Calculated properties

Compound & Space group & Case & Method & Remark & Ionization potential [eV] \\
\hline
InTe & P63/mmc & 2D form, 1L & DFT (r2SCAN) & - & 5.71 \\
MgHfN2(110) slab & I-42d & 8.6 Å slab & DFT-PBE & - & 3.93 \\
HfGeO4(100) slab & Cmmm & 6.5 Å slab & DFT-PBE & - & 8.17 \\
zinc-blende SiGe & F-43m & (110) surface, 7.9 Å film, hydrogen-capped & DFT-PBE & - & 4.62 \\
MoSSe & - & Cl at the Se position in a sheet, 12.5% Cl doping & DFT (LDA) & - & 4.34 \\
PbSnSTe & R3m & (11-20) surface, 8.8 Å film & HSE06@PBE & - & 4.86 \\
rutile GeO2 & P42/mnm & (101) surface, 4.8 Å film & DFT (LDA) & - & 8.26 \\
MgZnTe2 & R3m & (11-20) surface, 6.6 Å film & HSE06@PBE & - & 5.90 \\
3R-MoSe2 & - & 2D form, layer count 5 & optB88-vdW & doubtful & 5.17 \\
Sb2S3 & R-3m & 2D form, layer count 3 & PBE+D3(BJ) & - & 5.51 \\
WS2 & - & 2D form & DFT (r2SCAN) & - & 5.93 \\
β-Si3N4 & P63/m & (0001) surface, 7.3 Å film & DFT (LDA) & - & 5.96 \\